Q: What does GFN1-xTB (tight binding) give for ordered Ga0.6Al0.4As0.6P0.4 in Cm?
A: The compression modulus is 64 GPa.